Computed values

PBEsol run on KCl(0 0 1) surface, 6.2 Å film finished: distance between the film's outermost nuclei = 3.135 Å
PBE run on hcp Cd (space group P63/mmc), (10-11) surface, 7.1 Å film (remark: doubtful: the cells may differ in a second way, such as a distortion that only some of them made, so their differences needn't come from the stated change) finished: distance between the film's outermost nuclei = 5.620 Å
PBEsol run on Cs2HF(11-20) surface (space group No. 166), 8.6 Å film finished: distance between the film's outermost nuclei = 6.467 Å, shortest distance between two atoms = 2.790 Å
r2SCAN run on α-CaH2(0 1 0) surface, 5.4 Å film finished: distance between the film's outermost nuclei = 4.411 Å, shortest distance between two atoms = 2.118 Å
r2SCAN run on laurionite-type HPbOBr(1 0 0) surface, 10.9 Å film finished: distance between the film's outermost nuclei = 9.950 Å, shortest distance between two atoms = 0.969 Å
PBEsol run on TaWN2(11-20) surface (space group No. 156), 6.1 Å film finished: distance between the film's outermost nuclei = 4.937 Å
PBEsol run on AlH3 (space group Pnnm), (100) surface, 8.1 Å film finished: distance between the film's outermost nuclei = 8.253 Å, shortest distance between two atoms = 1.583 Å
PBE run on cuprite (Cu2O), (1 1 1) surface, 9.9 Å film (remark: doubtful) finished: distance between the film's outermost nuclei = 8.877 Å